Hf3 Mn2 Pd1 (101) surface [P4/mmm, #123], d_slab = 9.0 Å by SevenNet-l3i5 (machine-learned potential) => surface energy 1.65 J/m2
LiCl [P42/mnm], (100) surface, 13.1 Å film by MACE-MPA-0 (machine-learned potential) => surface energy 0.17 J/m2
Ag2 F5 Zn1 (010) surface [Cmcm, #63], d_slab = 10.8 Å by PBEsol => surface energy 0.15 J/m2
Cu1 Ga1 O4 Sn2 (100) surface [C2/m, #12], d_slab = 11.3 Å by SevenNet-l3i5 (machine-learned potential) => surface energy 0.21 J/m2
FePd3Cu [Cmcm], (100) surface, 5.8 Å film by HSE06 (remark: doubtful: it includes the strain energy of another functional's geometry) => surface energy 1.53 J/m2
C1 F2 Y2 (11-20) surface [P-3m1, #164], d_slab = 9.1 Å by HSE06 => surface energy 1.59 J/m2
Mo1 N2 W2 Zr1 (110) surface [P4mm, #99], d_slab = 8.5 Å by HSE06 (remark: doubtful: it includes the strain energy of another functional's geometry) => surface energy 2.01 J/m2
LaC8 [P6/mmm], (10-11) surface, 9.5 Å film by LDA (remark: doubtful: it includes the strain energy of another functional's geometry) => surface energy 1.92 J/m2